Calculated properties

DFT-HSE06 run on SrO2 [C2/c] finished: calculated VBM–CBM gap = 5.3 eV
r²SCAN+rVV10 run on NdTcB2O8 [C2] (remark: 4f levels left out) finished: calculated VBM–CBM gap = 3.1 eV
DFT-HSE06 run on CaBe2(BO3)2 [R-3] finished: calculated VBM–CBM gap = 7.0 eV
DFT-HSE06 run on Cs2MgSn [Cmcm] finished: calculated VBM–CBM gap = 0.7 eV
DFT-HSE06 run on SrSO4 [I41/amd] finished: calculated VBM–CBM gap = 7.6 eV
DFT-HSE06 run on CsAuCl4 [C2/c] finished: calculated VBM–CBM gap = 3.0 eV
DFT-HSE06 run on Ti3Pt4Sb4 [R3m] finished: calculated VBM–CBM gap = 0.0 eV
DFT-r2SCAN run on Ca3P3N7 [Cc] finished: calculated VBM–CBM gap = 4.0 eV
DFT-HSE06 run on ordered LuTa0.5Nb0.5O4 [P2] finished: calculated VBM–CBM gap = 5.2 eV
DFT-r2SCAN run on TlHgO2 [C2] finished: calculated VBM–CBM gap = 0.0 eV
DFT-HSE06 run on CuTiSnS4 [Imma] finished: calculated VBM–CBM gap = 0.2 eV
DFT-HSE06 run on LiAcTeF2 [P-3m1] finished: calculated VBM–CBM gap = 3.5 eV
r²SCAN+rVV10 run on ordered Cs0.5Li1.5HgS2 [Cmme] finished: calculated VBM–CBM gap = 1.8 eV
DFT-HSE06 run on CuMgI3 [P-3m1] finished: calculated VBM–CBM gap = 3.1 eV
HSEsol run on BaCaI4 [P212121] finished: calculated VBM–CBM gap = 4.6 eV
r²SCAN+U run on NiRuF7 [Imma] finished: calculated VBM–CBM gap = 1.0 eV
DD-r²SCANH with spin-orbit coupling run on SrCO3 [R3m] finished: calculated VBM–CBM gap = 8.6 eV
DFT-r2SCAN run on CuNI [C2/m] finished: calculated VBM–CBM gap = 2.0 eV
DFT-PBE run on Ta3Os4IrB2 [P4/mbm] finished: calculated VBM–CBM gap = 0.0 eV
DFT-HSE06 run on Mg2Cd5Te2Se5 [Imm2] finished: calculated VBM–CBM gap = 1.7 eV
DFT-PBE run on CrSO4·H2O [C2/c] finished: calculated VBM–CBM gap = 0.7 eV
DFT-r2SCAN run on Sr(N3)2 [C2/c] finished: calculated VBM–CBM gap = 3.9 eV
HSE06+D3 run on Ag2TcI6 [R-3] finished: calculated VBM–CBM gap = 1.4 eV
DFT-HSE06 run on Cs3CoF5 [P-43m] finished: calculated VBM–CBM gap = 4.5 eV
DFT-HSE06 run on BaAu2O2 [I41/amd] finished: calculated VBM–CBM gap = 2.6 eV
HSEsol run on RbLiZn3S4 [R3m] finished: calculated VBM–CBM gap = 3.0 eV
DFT-HSE06 run on LuYF6 [P-6] finished: calculated VBM–CBM gap = 10.4 eV
r²SCAN+rVV10 run on MnPdPt2 [P4/mmm] finished: calculated VBM–CBM gap = 0.0 eV
DFT-HSE06 run on PtBr4 [P2/c] finished: calculated VBM–CBM gap = 1.8 eV
DFT-HSE06 run on Al2CrSe4 [C2/m] finished: calculated VBM–CBM gap = 1.1 eV
r²SCAN+U run on LiMnVO5 [R32] finished: calculated VBM–CBM gap = 2.0 eV
DFT-r2SCAN run on LiMn2PdN [P4/mmm] finished: calculated VBM–CBM gap = 0.0 eV